Calculated properties

* Al<sub>5</sub>NP<sub>3</sub>As [Imm2], (1 0 0) face, film thickness 7.5 Å: HSE12s CBM depth below vacuum 4.01 eV
* Ac<sub>2</sub>SiBr<sub>2</sub> [P-3m1], nanosheet, 2-layer-thick film: N12 CBM depth below vacuum 4.05 eV
* YFeF<sub>6</sub> [C2/m], nanosheet, 2-layer-thick film: rVV10 CBM depth below vacuum 7.08 eV
* Ga<sub>3</sub>AlBAs<sub>5</sub> [Imm2], (1 0 0) face, film thickness 7.7 Å: sX-LDA CBM depth below vacuum 4.49 eV
* WAlN<sub>2</sub> [P3m1], (11-20) face, film thickness 4.5 Å: optB88-vdW CBM depth below vacuum 3.71 eV
* InGaSe3 [Cc], (010) surface, 6.0 Å film: r2SCAN+D3(BJ)-ATM CBM depth below vacuum 4.21 eV
* TbAgTe<sub>2</sub> [P-42<sub>1</sub>m], (1 0 0) face, film thickness 13.9 Å: DFT-PBEsol (remark: not the ground state) CBM depth below vacuum 5.19 eV
* Al<sub>3</sub>PAs<sub>2</sub> [I-4m2], (1 0 0) face, film thickness 6.0 Å: TASK CBM depth below vacuum 4.84 eV
* GeO, substitutional Al impurity at the Ge site in a sheet, with 25% aluminum: DFT (r2SCAN) (remark: doubtful) CBM depth below vacuum 3.08 eV
* BiSb<sub>3</sub>Te<sub>6</sub> [P2<sub>1</sub>/m], (0 1 0) face, film thickness 6.4 Å: hybrid DFT (HSE06) (remark: doubtful) CBM depth below vacuum 4.14 eV
* MoReS4 [Cm], sheet, 2 layers: r2SCAN+D3(BJ) (remark: doubtful) CBM depth below vacuum 4.49 eV
* CaMgSb2 [Pmmn], (100) surface, 4.4 Å film: DFT (r2SCAN) CBM depth below vacuum 3.88 eV
* BeCd<sub>3</sub>S<sub>4</sub> [I-42m], (1 0 0) face, film thickness 5.6 Å: HSEsol CBM depth below vacuum 5.01 eV
* Cs<sub>2</sub>AuBr<sub>7</sub> [I4/mmm], (1 0 0) face, film thickness 8.0 Å: BLYP CBM depth below vacuum 4.59 eV
* ZrTe, nanosheet: hybrid DFT (HSE06) (remark: doubtful) CBM depth below vacuum 3.66 eV
* Cs<sub>2</sub>Li<sub>3</sub>Br<sub>5</sub> [C2/m], (0 1 0) face, film thickness 4.3 Å: hybrid DFT (HSE06) CBM depth below vacuum 1.64 eV
* NiWO<sub>4</sub> [P2<sub>1</sub>/c], (0 1 0) face, film thickness 4.7 Å: vdW-DF-cx CBM depth below vacuum 6.23 eV
* CdZnS2 [Pmc21], (110) surface, 6.8 Å film: DFT-PBEsol CBM depth below vacuum 4.05 eV
* TaS2H [R3m], sheet, 4 layers: DFT (LDA) (remark: doubtful) CBM depth below vacuum 4.46 eV
* LaNiBi [F-43m], (110) surface, 7.0 Å film: DFT (r2SCAN) CBM depth below vacuum 3.46 eV
* In<sub>2</sub>Al<sub>3</sub>P<sub>2</sub>As<sub>3</sub> [Imm2], (1 0 0) face, film thickness 6.1 Å: DFT (r2SCAN) CBM depth below vacuum 4.80 eV
* tetragonal YNbO<sub>4</sub>, (0 0 1) face, film thickness 13.6 Å: HSE12 CBM depth below vacuum 2.80 eV
* TlCdCrCl<sub>6</sub> [P312], (11-20) face, film thickness 9.7 Å: hybrid DFT (HSE06) CBM depth below vacuum 5.00 eV
* In<sub>3</sub>SeF<sub>7</sub>, nanosheet: r2SCAN+rVV10 (remark: doubtful) CBM depth below vacuum 4.29 eV